{"compound": "the gas-phase dissociation Zr(vinyl)(NMe2)3 → Zr(vinyl)(NMe2)2 + NMe2", "method": "PBE0-D3(BJ)//ωB97X-D3(BJ)", "remark": "not checked against measurements", "bond dissociation energy at 0 K [eV]": 3.64}
{"compound": "MgZnSe2", "space_group": "P-4m2", "system": "C on Zn's site, an ordered alloy", "method": "r²SCAN+rVV10", "remark": "the spin is unsure", "unpaired electrons (charge +2)": 0.0, "unpaired electrons (charge +1)": 1, "unpaired electrons (charge 0)": 0.0, "unpaired electrons (charge -1)": 1, "unpaired electrons (charge -2)": 2, "local moment on the C atom (charge +1, in its PAW sphere) [μB]": 0.36}
{"compound": "beta-gallium oxide", "space_group": "C2/m", "system": "Be at the Ga position neighboring Cl at the O position, charge +1, spin 1/2, on the Ga site with 4 O at a mean 1.84 Å and the O site with 3 Ga at a mean 1.91 Å, about C1 symmetry, nucleus: Ga with 4 O at 1.82 to 1.88 Å, 3.27 Å from the atom with the most spin", "method": "HSE06 hybrid DFT", "quadrupole coupling eQVzz/h of ⁶⁹Ga [MHz]": 24.2, "field-gradient asymmetry η": 0.77, "net spin on the atom (in its Voronoi cell) [electrons]": -0.003, "net s spin on the atom (in its PAW sphere) [electrons]": -0.002, "net p spin on the atom (in its PAW sphere) [electrons]": -0.004, "net d spin on the atom (in its PAW sphere) [electrons]": 0.002}
{"compound": "rutile germanium dioxide", "system": "Cr at the Ge position, lowest formation energy configuration for each q", "method": "HSE06 hybrid DFT", "remark": "the supercell may bias an open shell's anisotropy; not checked against measurements", "change in formation energy at a hydrostatic volume change of -1.5% (charge 0) [meV]": 1, "change in formation energy at a hydrostatic volume change of +1.5% (charge 0) [meV]": 0, "change in formation energy at -2% biaxial strain in the (001) plane (charge 0) [meV]": -33, "change in formation energy at +2% biaxial strain in the (001) plane (charge 0) [meV]": 44, "change in formation energy at -1% strain under uniaxial stress along [100] (charge 0) [meV]": -5, "change in formation energy at +1% strain under uniaxial stress along [100] (charge 0) [meV]": 5}
{"compound": "the reactant complex of the gas-phase protolysis Mo(OH)3Cl2 + H2O → Mo(OH)4Cl + HCl", "system": "doublet", "method": "ωB97X-D3(BJ)", "H-Cl distance (bond that the reaction forms) [Å]": 2.98, "H-Cl Mayer bond order (bond that the reaction forms)": 0.00}
{"compound": "aqueous-phase scission of the tin–oxygen bond in Sn(OH)3-OSn(OH)3 (a molecular model for SnO2) by H3PO4", "system": "extra explicit waters: 3, etchant: 1 M, path: new group binds to the metal first", "method": "ωB97M-V/C-PCM//B3LYP-D4", "remark": "this method missed its lab check; includes the metal's uptake of water; the metal may hold too few waters; forms with a further bridge, which can be much lower, were left out", "Gibbs energy of the reactant complex relative to the separated reactants (25 °C) [kJ/mol]": -76.9, "Gibbs energy of the intermediate relative to the separated reactants (with the bond whole and a new group other than water on the metal, 25 °C) [kJ/mol]": -127.0, "Gibbs energy of the second transition state relative to the separated reactants (Sn-O breaks, 25 °C) [kJ/mol]": -65.8, "Gibbs energy of the product complex relative to the separated reactants (25 °C) [kJ/mol]": -109.0}
{"compound": "amorphous GeSe", "system": "reaction Ge-Ge + HF → Ge-F + H-Ge of one molecule with one Ge-Ge bond, at one 2.5 Å bond picked for a low product, with the attacked Ge bonded to 3 Se and 1 Ge, and the leaving Ge to 4 Ge at angles of 82°, 107° and 112° to the bond, in the product", "method": "r²SCAN+rVV10", "remark": "a learned potential made the glass", "Bader charge of the attacked Ge [e]": 1.36, "Bader charge of the leaving Ge [e]": 0.33, "Bader charge of the molecule's F [e]": -0.74, "Bader charge of the transferred H [e]": -0.29}
{"compound": "AlN(10-10) slab with each top Al terminated by a single OH and each top N by a single H", "system": "In atom (bonded to 3 C, and to O of the surface) of intact adsorbed InMe3, surface concentration Γ = 1.08 nm⁻²", "method": "HSE06 ΔSCF on r²SCAN+rVV10 geometries", "remark": "not checked against measurements; the surface is metastable, as it has a lower form", "core-level In 3d5/2 binding-energy shift (relative to In bonded to 3 C in gaseous InMe3) [eV]": -1.91}
{"compound": "(111) surface of iridium with 25% of its fcc hollows occupied by oxygen in a 2×2 superstructure", "system": "surface O atom (bonded to 2 Ir, and to Ti of the adsorbate; 0.3 Å above the adsorbate-free surface's top heavy atom) beside reacted TiBr4 (split into Br3Ti (on Ir and O) and Br (on Ir)), surface concentration Γ = 0.98 nm⁻²", "method": "RPBE ΔSCF on r²SCAN+rVV10 geometries", "remark": "its lab check passed, but had no case like this; other products may be lower", "core-level O 1s binding energy (from the Fermi level, calibrated to one measured line) [eV]": 529.83}
{"compound": "T-phase (P4mm) PbZr0.5Ti0.5O3 (001) layer between two grounded Al (001) contacts", "system": "16 cation planes thick, ending in (Zr,Ti)O2 below and PbO above, ordered alloy, fcc Al strained to fit the film, abrupt single-domain model, at the bottom electrode", "method": "r²SCAN+rVV10", "remark": "this method missed its lab check; an electrode reconstructed; carriers spilled into the film in r2SCAN+rVV10, so barriers and fields reflect a pinned band edge, not the interface; includes any change in the interface's bonding", "change in the electron barrier on polarization switching (pointing away from the electrode minus toward it) [eV]": -0.87, "effective screening length [Å]": -0.045}
{"compound": "Cu at the Σ5 (001) twist grain boundary in fcc Al", "system": "1.25 solute atoms per nm²", "method": "DFT (PBEsol)", "remark": "the same calculation in r2SCAN missed its lab check", "segregation energy from its most stable site in bulk Al (negative if bound) (most stable site) [eV]": -0.29}
{"compound": "C2H4/(2×1)-O/W(110) with half a monolayer of threefold-site O", "system": "associative (non-dissociative) adsorption at 0.88 nm⁻²", "method": "r²SCAN+rVV10", "remark": "not checked against measurements", "adsorption energy (negative if bound) [eV]": -1.48}
{"compound": "first intermediate for Si-O bond breaking with aqueous OH⁻ as the etching species (SiO2 represented by the SiF3-OSiH3 cluster)", "system": "6 further explicit waters, etchant at 1 mol/L, associative path; at this point: adduct", "method": "B3LYP-D4/C-PCM", "Si-O distance (bond to the leaving group) [Å]": 1.675}
{"compound": "Ru(0001), with a quarter layer of O in hcp hollows (2×2)", "system": "band of the C-C stretch of CH bonded to two C and two Ru (mixed with the bend of CH bonded to two C and two Ru; C-C stretch of CH bonded to two C and Ru; one mode per cell) at the reacting site after the step RuCp2 → C10H9Ru* + H* (RuCp2 dissociates at a C-H bond of a ring), cell covering 1.0 square nanometres", "method": "r²SCAN+rVV10", "remark": "such values missed their lab check in r2SCAN+rVV10; the product may have lower forms", "harmonic wavenumber [cm-1]": 975}
{"compound": "adsorbed CO on Al-terminated Ni2Al3(10-11)", "method": "rev-vdW-DF2", "remark": "this method missed its lab check on binding energies", "harmonic free energy of adsorption at 10 Pa (200 °C) [eV]": -0.18, "harmonic free energy of adsorption at 10 Pa (300 °C) [eV]": 0.08, "harmonic free energy of adsorption at 10 Pa (400 °C) [eV]": 0.33}
{"compound": "bare tetragonal W2N(001), of the β-Mo2N type", "system": "etch step *NH + HCl(g) → Cl (on 2 W) + *NH-H (HCl splitting its H-Cl bond; once the site has reacted with 1 HCl), simulation cell with a 1.46 nm² cross-section parallel to the surface", "method": "r²SCAN+rVV10", "remark": "not checked against measurements; a barrierless path may exist; a higher saddle may lie on the way; a lower path may exist; the product is barely a minimum; the reference surface relaxed to a lower form; the saddle covers only a later part of the step; the saddle covers only part of the step; the surface is metastable, as it has a lower form", "reverse barrier [eV]": 0.02}
{"compound": "otherwise H-covered Ge(111)", "system": "reaction F* + H* → HF(g) (recombinative desorption) at two neighbouring top atoms (Ge-F and Ge-H), 1.25 nm² cell", "method": "r²SCAN+rVV10", "F-H distance at the transition state (a bond that the reaction forms) [Å]": 1.19, "Ge-H distance at the transition state (a bond that the reaction breaks) [Å]": 1.88, "Ge-F distance at the transition state (a bond that the reaction breaks) [Å]": 2.06, "lower bound on the transition state's imaginary frequency [cm-1]": 964}
{"compound": "V_O filled by one H in amorphous In-Sn-O, In:Sn = 1:1", "method": "HSE06 (relaxed in HSE06)", "remark": "a learned potential made the glass; not checked against measurements; leaves out levels buried in the valence band; some of its traps are shallow in r2SCAN, and may ionise in a larger cell", "standard deviation over sites of the filled Kohn-Sham defect level (charge -1) [eV]": 0.27}
{"compound": "HfSi-on-HfSi(210) thermal ALD (Si-terminated surface, b < c < a) with HfF4 in the first half-cycle and SiH3Cl in the second", "system": "doses: 10 Pa for 2 s then 100 Pa for 10 s, with 5 s purges", "method": "a mean-field microkinetic model on optB88-vdW//rev-vdW-DF2 (worse than guessing on published processes)", "remark": "this model missed its lab check; some by-products' volatility is assumed; no growth of HfSi; that may be false, as this functional puts deposition too far uphill", "net Hf growth per cycle (400 °C) [atoms/nm²]": 0.020, "net Si growth per cycle (400 °C) [atoms/nm²]": 0.040}
{"compound": "amorphous In-Ga mixed oxide with a molar In-to-Ga ratio of 1:1", "system": "O atom (bonded to 2 In and 1 Ga at 1.82 to 2.29 Å), pristine structure from quench run 8", "method": "r2SCAN meta-GGA", "remark": "such values missed their lab check; a learned potential made the glass", "quadrupole coupling C_Q of ¹⁷O [MHz]": 4.51, "field-gradient asymmetry η": 0.89}
{"compound": "hydroxylated m-HfO2(-111) (2.3 terminal OH and 2.3 μ-OH per nm²)", "system": "band of the bend of OH bonded to two Hf (mixed with the Hf-O stretch of OH bonded to two Hf; the 4th highest in wavenumber of 4 such; one mode per cell) at the reacting site after the step O-H* + O-Hf(OH)3* → (O)2Hf(OH)2* + H2O (earlier: HfCl4 binds at O-H and loses Cl as HCl, then H2O replaces the grafted group's Cl with OH, releasing HCl (three times)), cell covering 1.3 square nanometres", "method": "rev-vdW-DF2", "remark": "not checked against measurements; the product may have lower forms; less sure, as it couples to atoms that were held", "infrared intensity (per cell, field normal to the surface) [km/mol]": 12}
{"compound": "Rh-on-Rh(100) thermal ALD with bis(ethylene)(cyclopentadienyl)rhodium dosed before HCOOH in each cycle", "system": "doses: 10 Pa for 2 s then 100 Pa for 10 s, with 5 s purges", "method": "a mean-field microkinetic model on r²SCAN+rVV10//rev-vdW-DF2 (worse than guessing on published processes)", "remark": "this model missed its lab check; the precursor already loosens a ligand as it lands; the model has no sink for the precursor's carbon, so any that stays limits growth; self-limited growth, with solid C favoured", "net Rh growth per cycle (400 °C) [atoms/nm²]": 1.4}
{"compound": "bare monoclinic ZrO2(-111)", "system": "reaction Ti(OiPr)4 → Ti(OiPr)3* + OiPr* (dissociative adsorption), 1.33 nm² cell", "method": "RPBE//r²SCAN+rVV10", "remark": "r2SCAN+rVV10 missed its lab check on barriers; a higher saddle may lie on the way; the saddle covers only a later part of the step", "activation barrier (from the adsorbed state) [eV]": 0.69, "transition-state energy (relative to the separated reactants) [eV]": 0.46}
{"compound": "IrSi", "space_group": "Pnma", "system": "(010) surface, MnP-type structure, axes b < a < c, 16.3 Å slab, relaxed in the 1×1 cell, cut between atomic planes 1.63 Å apart, with Ir and Si outermost on both sides, for the Ir atom 1.42 Å below the outermost atom", "method": "r2SCAN meta-GGA", "remark": "r2SCAN probably overstates the clean faces' magnetism", "outward displacement from the bulk site [Å]": 0.11, "lateral displacement from the bulk site [Å]": 0.03, "Bader charge [e]": -1.39, "shortest Ir-Si distance [Å]": 2.357}